{"formula": "KReClF5", "sg": "I4mm", "xc": "SevenNet-0 (machine-learned potential)", "cell volume per atom [Å³/atom]": 26}
{"formula": "rhombohedral Tl2InTiCl6", "sg": "R-3", "case": "bromine substituting for chlorine, substituted fraction x = 1/18", "xc": "GGA-PBEsol", "DOS near E_F (about ±0.4 eV) [states/eV per atom]": 0.408, "spin polarization around the Fermi energy [%]": 95.39, "cell spin magnetic moment [μB]": 3, "largest single-site spin moment (m_max) [μB]": 0.845}
{"formula": "monoclinic MgMnBi2S4Br2 (110) surface", "sg": "C2/m", "case": "thickness t = 11.1 Å", "xc": "GGA-PBEsol", "remark": "not the ground state", "net spin moment [μB per atom]": 0.5}
{"formula": "orthorhombic NiZn2O4", "sg": "Imma", "xc": "r²SCAN-L", "DOS near E_F (about ±0.4 eV) [states/eV per atom]": 0.366}